compound & symmetry & method & excess of the least direct gap over the band gap with spin-orbit coupling in HSE06 [eV] & valley splitting of the valence edge in HSE06 [meV] \\
\hline
Bi2Te2S & R3m & HSE06 with spin-orbit coupling & 0.02 & 0.000 \\
β-HgS & #216 & HSE06 with spin-orbit coupling & 0.00 & 0.000 \\
monoclinic PbHg$_2$S$_3$ & #5 & HSE06 with spin-orbit coupling & 0.50 & 17 \\